| Compound | Space group | Functional | Result |
|---|---|---|---|
| AgB<sub>3</sub>O<sub>5</sub> | No. 33 | HSE | theoretical energy gap 4.01 eV |
| Fe<sub>10</sub>Si<sub>2</sub>Y | No. 71 | r²SCAN | plasma frequency 3.48 eV; rms electron group velocity at E<sub>F</sub> 3.20 ×10⁵ m/s; λ × ρ<sub>0</sub> 15.9 ×10⁻¹⁶ Ω m²; smallest principal plasma frequency 3.27 eV; ħω_p (max) 3.76 eV; ρλ product along the best axis 14.9 ×10⁻¹⁶ Ω m² |
| SrCa3Br8 | R-3m | r²SCAN+rVV10 shifted to the HSE06 gap | direct absorption edge (α = 1 μm⁻¹) 6.10 eV; theoretical absorption edge offset above E<sub>g</sub> 0.43 eV; direct absorption edge (α = 10 μm⁻¹) 6.45 eV; linear absorption coefficient (direct transitions, 589 nm) 0.00 per μm; ideal solar cell efficiency for a 0.5 μm thick absorber with direct absorption only 0.0 % |
| La6Ge2Se3S | C2/m | r²SCAN+rVV10 | Bader partial charge averaged over La sites 1.59 e; Bader partial charge averaged over Ge sites -1.88 e; Bader partial charge averaged over Se sites -1.42 e; Bader partial charge averaged over S sites -1.50 e |